First-principles data

## α-beryllium dihydride
HSE06 hybrid DFT results
computed smallest direct band-gap energy E$_g$,dir: 6.72 eV
computed electronic band gap E$_g$ with SOC included: 6.72 eV

## MgPt$_6$Ge (P4/mmm, no. 123)
r2SCAN meta-GGA results
unscreened plasma frequency: 4.33 eV
rms electron group velocity at E$_F$: 4.08 ×10⁵ m/s
figure of merit ρ$_{0λ}$: 11.3 ×10⁻¹⁶ Ω m²
lowest plasma frequency ω$_p$: 4.30 eV
maximum plasma frequency: 4.40 eV
ρλ along the most favorable axis: 10.9 ×10⁻¹⁶ Ω m²

## Ca$_2$Pd$_3$Bi$_5$ (Cmc2$_1$, no. 36)
r2SCAN+rVV10 results
Fermi-level density of states g(E$_F$) in the presence of SOC: 0.37 per eV per atom

## Mn$_5$Si$_4$O$_{14}$ (P-1, no. 2)
r2SCAN+U results
shortest Si–O distance: 1.61 Å
shortest Mn–O distance: 1.88 Å

## MnPd$_4$Au$_4$ (I4/mmm, no. 139)
r2SCAN meta-GGA results
average interband ε₂ between 800 and 2500 nm: 21

## ZrMnAs (P-62m)
r2SCAN meta-GGA results
shortest Mn–As distance: 2.52 Å
shortest Zr–As distance: 2.78 Å

## HoAu$_4$ (I4/m, no. 87)
r2SCAN meta-GGA results
ε$_1$ at 633 nm: -6.2
imaginary permittivity ε″ at 633 nm: 20

## YAuIn (P-62m, no. 189)
r2SCAN meta-GGA results
shortest Au–In distance: 2.83 Å
shortest Y–Au distance: 3.07 Å

## Ba$_2$Au$_4$Sn$_3$Ge (P-4m2, no. 115)
r2SCAN meta-GGA results
volume: 25.6 Å³/atom

## CuIn$_2$Se$_2$S$_2$ (C2, no. 5)
r2SCAN+rVV10 results
DOS at E$_F$: 0.68 per eV per atom

## La$_2$Cu$_5$Au$_5$ (Pmmm, no. 47)
r2SCAN meta-GGA results
average interband ε₂ between 800 and 2500 nm: 34

## SrAu$_2$Bi$_2$ (I4/mmm, no. 139)
r2SCAN+rVV10 results
CIELAB lightness L*: 77
a* value: 2
CIELAB b*: 2
C*$_{ab}$: 3